DFT results

Compound & Symmetry & Case & Theory & Remark & Result \\
\hline
an extra F atom in amorphous Mo2C & - & mean over cells, without zero-point energy & PBEsol on rescaled r2SCAN geometries & not checked against measurements; a most stable site has a host atom moved to another place, and a lower one may have been missed; a site's energy may be too low, if the glass itself settled; a learned potential made the glass & incorporation energy per atom at the most stable site (F$_2$ gas reference) -1.59 eV \\
wz-AlN with a cation-site Y concentration of 33.3% & - & (0001) film, ε$_{xx}$ = ε$_{yy}$ = -3%, single SQS cell (Al$_{32}$Y$_{16}$N$_{48}$) & r2SCAN+rVV10 & - & mean basal-plane Born effective charge of Al (⊥ c) 2.59 e; average Born effective charge of Al along the c axis 2.71 e; mean basal-plane Born effective charge of Y (⊥ c) 3.27 e; average Born effective charge of Y along the c axis 3.32 e; mean basal-plane Born effective charge of N (⊥ c) -2.82 e; average Born effective charge of N along the c axis -2.91 e \\
GaP & - & W$_{Ga}$ defect, defect conc. 1E20/cm3, q = +1, 2 unpaired e⁻, excl. free-carrier scattering & r2SCAN + T-matrix and Boltzmann transport & this method missed its lab check on dopants that give free carriers; leaves out scattering by the defect's spin or reorientation & lattice thermal conductivity κ$_L$ at 300 K in the mass-only approximation for defect scattering 36.9 W m-1 K-1 \\
the aqueous cleavage of the Si-N bond of SiH(NH2)2-NHSiH3 (a cluster model of hydrogen-rich nitride or polysilazane) by HF with H3O⁺ & - & 3 further explicit waters, etchant at 1 mol/L, its parts already together, associative path & ωB97M-V/C-PCM//B3LYP-D4 & this method missed its lab check & G(INT3, adduct) − G(separated reactants) at 25 °C -149.9 kJ/mol; Gibbs free energy of the fourth transition state (Si-N bond cleavage) relative to the separated reactants at 25 °C -131.1 kJ/mol; product-complex free energy at 25 °C, referenced to the free reactants -155.9 kJ/mol \\
amorphous gallium-zinc oxide (1:2 Ga:Zn) & - & Zn atom (neighbours O at 1.91, 1.92 and 1.95 Å; H at 1.66 Å; nearest metal Zn at 2.81 Å; 1.66 Å from the defect) at an O vacancy holding two H (charge 0; as two H on metals; the missing O was bonded to 2 Ga and 1 Zn; nearest metals Ga at 1.8 Å, Zn at 2.0 Å, Zn at 2.5 Å, Zn at 2.6 Å and Zn at 3.5 Å) & HSE06 ΔSCF on r2SCAN geometries & not checked against measurements; a learned potential made the glass; includes a lasting rearrangement of the glass & Zn 2p XPS binding energy shift vs. the mean over Zn atoms in the defect-free film -0.34 eV \\
gas-phase reaction ZnH(NEt2) → ZnH(NHEt) + C2H4 & - & - & transition-state theory on ωB97M-V//PBE0-D3(BJ) & not checked against measurements & lg(k∞/s⁻¹) at T = 200 °C -16.6; lg(k∞/s⁻¹) at T = 300 °C -11.3; lg(k∞/s⁻¹) at T = 400 °C -7.5 \\
amorphous SiO$_2$ with 4.1×10¹⁴ OH/cm² & - & MoF6 adsorbed on a full inhibitor layer of bis(dimethylamino)dimethylsilane (bound by SiMe2(NMe2)2 + H* → SiC4H12N* + C2H7N; 2.1 per nm²), less one molecule per cell,, simulation cell cross-section 1.45 nm² & transition-state theory on rev-vdW-DF2//r2SCAN+rVV10 & not checked against measurements; its electronic state is in doubt; one patch of a glass that a learned potential made; the reference layer relaxed to a lower form; the slab has a lower form; with estimated vibrations & log10 of the molecular desorption rate constant in s⁻¹ at 250 °C 12.7 \\
gaseous SiMe(SiH3) & - & name: methyl(silyl)silicon & binary-encounter-Bethe (BEB) theory on Hartree-Fock orbitals with an ωB97M-V threshold & not checked against measurements & 10 eV total electron ionisation (EI) cross-section 0.630 Å²; 12 eV total electron ionisation (EI) cross-section 1.40 Å²; 15 eV total electron ionisation (EI) cross-section 2.92 Å²; 20 eV total electron ionisation (EI) cross-section 5.72 Å²; 30 eV total electron ionisation (EI) cross-section 9.29 Å²; 50 eV total electron ionisation (EI) cross-section 11.4 Å² \\
CH$_3$C(C)(CH$_3$)NH$_2$* → CH$_3$C(C)CH$_3$* + NH$_2$* on Ir(111) & - & - & RPBE//rev-vdW-DF2 & not checked against measurements & reaction energy for separately adsorbed reactants and products -0.14 eV \\
the reaction SiIN(C(CH3)(NCH3))(CH3)* → SiN(C(CH3)(NCH3))(CH3)* + I* on Sc/Si-terminated ScSi(010) (axes c < a < b) & - & - & harmonic transition-state theory on optB88-vdW//rev-vdW-DF2 & the same calculation in rev-vdW-DF2 missed its lab check on barriers; the program warned about an electronic state; the barrier may be far too high, as the path may not begin at the reactant's lowest pose & log10 k$_{fwd}$ (s⁻¹) at 200 °C 0.6; log10 k$_{fwd}$ (s⁻¹) at 300 °C 2.7; log10 k$_{fwd}$ (s⁻¹) at 400 °C 4.1; log10 of the reverse reaction rate per site in s⁻¹ at unit coverages and 300 °C -8.9 \\
MoP & P-6m2 & freestanding NW (wire axis ∥ [10-10], D = 0.81 nm), 20-atom Mo$_{10}$P$_{10}$ repeat unit, axial transport at 300 K & PBEsol on rescaled r2SCAN geometries & not checked against measurements; partly reconstructed from the ideal cut; gapped, so only thermal carriers conduct and the value is very unsure & conductance in the ballistic limit 0.546 G₀; ballistic conductance per unit area 0.0834 ×10¹⁵ S/m²; ballistic conductance per unit area relative to bulk 0.135; (σ/τ)/(σ/τ)_bulk at equal constant τ 0.0235 \\
single In-for-Co substitution 0.1 Å under the mixed Co–Si termination of CoSi(100) & - & In does not stay on-site when relaxed & BEEF-vdW on rescaled rev-vdW-DF2 geometries & the same calculation in rev-vdW-DF2 missed its lab check on pure metals; the clean slab may be magnetic & E$_f$(In_Co) vs. InH$_3$(g) − 3/2 H$_2$(g) and FM solid Co -1.60 eV \\
gas-phase reaction [Ag(OtBu)]2 → 2 Ag(OtBu) & - & - & ωB97M-V//PBE0-D3(BJ) & not checked against measurements & dissociation enthalpy at 298 K 191.1 kJ/mol; reaction Gibbs free energy at 298 K and 1 bar 137 kJ/mol; reaction Gibbs free energy at 500 K and 1 bar 97 kJ/mol; reaction Gibbs free energy at 700 K and 1 bar 57 kJ/mol \\
Ru & P6$_3$/mmc & (0001) cleavage through a layer of substitutional Sc on Ru sites, Γ_Sc = 3.95 nm⁻² (1 per 4 primitive 2D cells), cell charge q = 0, cleaved between atomic planes spaced by 2.13 Å & DFT-r2SCAN & - & cohesive stress at a rigid separation of 2.2 Å 7.59 GPa \\
amorphous InGaZnO$_4$ generated with a cooling rate of 3 K/ps & - & Zn atom (bonded to 4 O; 3.17 Å from the defect) at an O vacancy holding one H (charge +1; as H on metal; the missing O was bonded to 1 In, 1 Ga and 2 Zn; nearest metals Zn at 1.7 Å, Zn at 1.8 Å, Ga at 2.1 Å, In at 3.0 Å and Zn at 3.2 Å) & DFT-r2SCAN & not checked against measurements; a learned potential made the glass; includes a lasting rearrangement of the glass; without the cell's charged background, about 0.2 eV higher per unit of positive charge; with the core hole its sign may differ & Zn 1s BE shift (initial state only) vs. mean Zn BE of the defect-free film 0.86 eV; initial-state Zn 1s core-level binding energy shift relative to the same atom in the defect-free structure 0.67 eV \\
H-transfer step from adsorbed HCOOH to the Cu(111) surface, HCOOH* → COOH* + H* & - & - & optB88-vdW//rev-vdW-DF2 & not checked against measurements & reaction energy for separately adsorbed reactants and products 0.45 eV \\